Simulation summary

Task: estimate the LAK on r2SCAN geometries result for an In atom (neighbours O at 2.04, 2.11, 2.18, 2.21 and 2.23 Å; nearest metal Zn at 3.03 Å; 4.99 Å from the defect) at an O vacancy (charge +1; the missing O was bonded to 3 In; nearest metals In at 2.1 Å, In at 2.2 Å, In at 2.3 Å, Zn at 2.9 Å and Ga at 3.4 Å) in amorphous InGaZnO4 (cooled at 3 K/ps) (remark: a learned potential made the glass; this form is never the stable one in HSE06).
Answer: integrated s spin density within the atom's PAW sphere 0.008 electrons, p contribution to the atom's net spin in its projector augmented-wave (PAW) sphere 0.005 electrons and d component of the site-projected spin magnetisation (PAW sphere) 0.001 electrons